Calculated properties

crystal  space group  case  method  remark  configurational energy relative to the ordered P2/m structure containing 46% unlike pairs [meV/atom]
SnY<sub>4</sub>PTe<sub>2</sub>  Imma  C2/m site ordering, fraction of unlike pairs = 46%  HSE  doubtful: it includes the strain energy of another functional's geometry  0.503
Gd4SnPTe2  Cmmm  P2/m order with 62% unlike pairs  HSE  doubtful: it includes the strain energy of another functional's geometry  53.74